Calculated properties

[r²SCAN] V_O + 2H defect complex in low-density amorphous InGaZnO4 (4.75 g cm⁻³), EF = EC, 8 sampled sites capable of trapping electrons (remark: a learned potential made the glass; not checked against measurements): share of sites whose stable charge is +2 = 100 %